First-principles data

cubic Laves phase Zn2Zr by DFT-PBEsol => electronic mean free path λ at T = 300 K weighted by contribution to the current 6.9 nm, current spin polarization (majority spin positive) 41 %
Pt2FeTi (space group I4/mmm) by DFT-PBEsol => electronic mean free path λ at T = 300 K weighted by contribution to the current 11 nm, current spin polarization (majority spin positive) 19 %
GaIrFe2 (space group F-43m) by DFT-PBEsol => electronic mean free path λ at T = 300 K weighted by contribution to the current 22 nm, current spin polarization (majority spin positive) 68 %
EuOs2P2 (space group I4/mmm) by DFT-PBEsol => electronic mean free path λ at T = 300 K weighted by contribution to the current 10 nm, current spin polarization (majority spin positive) 45 %
full-Heusler AlFeCo2 by DFT-PBEsol => electronic mean free path λ at T = 300 K weighted by contribution to the current 26 nm, current spin polarization (majority spin positive) 70 %
MnSn2 (space group I4/mcm) by DFT-PBEsol => electronic mean free path λ at T = 300 K weighted by contribution to the current 4.4 nm, magnitude of the current spin polarization 0.0 %
Ni5Mn (space group Cmmm) by DFT-PBEsol => electronic mean free path λ at T = 300 K weighted by contribution to the current 22 nm, current spin polarization (majority spin positive) 64 %
CoMg (space group Fd-3m) by DFT-PBEsol => electronic mean free path λ at T = 300 K weighted by contribution to the current 15 nm, current spin polarization (majority spin positive) 91 %
GdTe3 (space group Cmcm) by DFT-PBEsol => electronic mean free path λ at T = 300 K weighted by contribution to the current 15 nm, magnitude of the current spin polarization 0.0 %
ZrFe6Ge6 (space group P6/mmm) by DFT-PBEsol => electronic mean free path λ at T = 300 K weighted by contribution to the current 2.1 nm, magnitude of the current spin polarization 0.0 %
Tl2Eu (space group P63/mmc) by DFT-PBEsol => electronic mean free path λ at T = 300 K weighted by contribution to the current 11 nm, magnitude of the current spin polarization 0.0 %
In3Rh4Mn (space group P4/mmm) by DFT-PBEsol => electronic mean free path λ at T = 300 K weighted by contribution to the current 36 nm, current spin polarization (majority spin positive) 7 %
BiU (space group R-3m) by DFT-PBEsol => electronic mean free path λ at T = 300 K weighted by contribution to the current 9.4 nm, current spin polarization (majority spin positive) -23 %
VMnPd6 (space group P4/mmm) by DFT-PBEsol => electronic mean free path λ at T = 300 K weighted by contribution to the current 8.3 nm, magnitude of the current spin polarization 0.0 %
ordered YTa0.5Nb0.5Si (space group P-4m2) by DFT-PBEsol => electronic mean free path λ at T = 300 K weighted by contribution to the current 5.7 nm, current spin polarization (majority spin positive) 12 %
MnFeNi6 (space group P4/mmm) by DFT-PBEsol => electronic mean free path λ at T = 300 K weighted by contribution to the current 45 nm, current spin polarization (majority spin positive) 84 %
NiPt3 (space group Cmmm) by DFT-PBEsol => electronic mean free path λ at T = 300 K weighted by contribution to the current 10 nm, current spin polarization (majority spin positive) 37 %
PuSi2 (space group P6/mmm) by DFT-PBEsol => electronic mean free path λ at T = 300 K weighted by contribution to the current 4.8 nm, magnitude of the current spin polarization 0.0 %
Al2Mn (space group Cmcm) by DFT-PBEsol => electronic mean free path λ at T = 300 K weighted by contribution to the current 5.8 nm, magnitude of the current spin polarization 0.0 %
Fe2LuB2 (space group I4/mmm) by DFT-PBEsol => electronic mean free path λ at T = 300 K weighted by contribution to the current 4.7 nm, current spin polarization (majority spin positive) 52 %
FeMn2Ge3 (space group Cmmm) by DFT-PBEsol => electronic mean free path λ at T = 300 K weighted by contribution to the current 12 nm, current spin polarization (majority spin positive) 65 %
Fe3Co4Al (space group P4/mmm) by DFT-PBEsol => electronic mean free path λ at T = 300 K weighted by contribution to the current 33 nm, current spin polarization (majority spin positive) 89 %
Pd4Mn (space group I4/m) by DFT-PBEsol => electronic mean free path λ at T = 300 K weighted by contribution to the current 9.6 nm, magnitude of the current spin polarization 0.0 %
GaMnGe (space group P4/nmm) by DFT-PBEsol => electronic mean free path λ at T = 300 K weighted by contribution to the current 2.1 nm, magnitude of the current spin polarization 0.0 %
MnGa2 (space group P4/mmm) by DFT-PBEsol => electronic mean free path λ at T = 300 K weighted by contribution to the current 5.4 nm, magnitude of the current spin polarization 0.0 %
MnCoGe (space group Pnma) by DFT-PBEsol => electronic mean free path λ at T = 300 K weighted by contribution to the current 10 nm, current spin polarization (majority spin positive) 81 %